Simulation summary

When Cu3AsO4 (I-42m) (no spin) is calculated with r2SCAN+rVV10, the formation enthalpy is -0.75 eV/atom.

When Ca1 F2 O1 Pt1 (#164) is calculated with r2SCAN meta-GGA, the formation enthalpy is -2.44 eV/atom.